Computed values

Crystal & Space group & Method & Remark & Formation energy referenced to the I4/mmm phases of ZrNb2Al4 and HfNb2Al4 [meV atom⁻¹] \\
\hline
HfZrNb4Al8 & P4/mmm, tetragonal & DFT-LDA & doubtful: it includes the strain energy of another functional's geometry & -0.032 \\